Computed values

Crystal, Space group, Case, Theory, Remark, Result
Cr2 Fe1 Ir9, P-3m1, -, r2SCAN meta-GGA, -, spin polarisation near the Fermi level 38.05 %; highest zone-centre vibration of the computed cell 240.7 cm⁻¹; largest spin moment on one atom 3.285 μB; energy of mixing from FeIr3 and CrIr3 in the Pm-3m structure 4.494 meV/atom
CaCrF6, R-3m, -, r2SCAN meta-GGA, -, spin polarisation near the Fermi level 100 %; largest spin moment on one atom 1.793 μB
Cu3 Rh1, Pmmm, at the lattice parameters of AuCu3, SCAN+rVV10, -, spin polarisation near the Fermi level -36.70 %; largest spin moment on one atom 0.621 μB
F6 Tl2 V1, Fm-3m, +1.6% axial strain along [111] at fixed cross-section, SCAN+rVV10, -, spin polarisation near the Fermi level 100 %; largest spin moment on one atom 1.008 μB
FePdPt2, P4/mmm, "+1.5% uniaxial strain along [110], other dimensions held", r2SCAN meta-GGA, doubtful, spin polarisation near the Fermi level -43.76 %
Co8 Lu3 Yb1, P-4m2, -, GGA-PBEsol, -, spin polarisation near the Fermi level -49.36 %; largest spin moment on one atom 1.174 μB
Co2 Sc1 Ti1, Cmmm, -, r2SCAN meta-GGA, doubtful, spin polarisation near the Fermi level 58.31 %; largest spin moment on one atom 1.243 μB
Cu5 W1, R32, -, HSE06 hybrid DFT, -, spin polarisation near the Fermi level 5.20 %; largest spin moment on one atom 1.064 μB
Rb2RuBr6, Fm-3m, -, r2SCAN meta-GGA, -, spin polarisation near the Fermi level -100 %; largest spin moment on one atom 1.463 μB
Cu1 Ni7, Fm-3m, -, DFT-LDA, -, spin polarisation near the Fermi level -67.88 %; largest spin moment on one atom 0.566 μB
Ir2 O8 Ru1 V1, Immm, -, HSE06 hybrid DFT, -, spin polarisation near the Fermi level 88.04 %; highest zone-centre vibration of the computed cell 764.1 cm⁻¹; largest spin moment on one atom 1.115 μB
karelianite (vanadium sesquioxide), -, uniaxial strain ε = +2.4% along [0001], GGA-PBEsol, doubtful: two programs disagree under PBEsol, spin polarisation near the Fermi level -12.34 %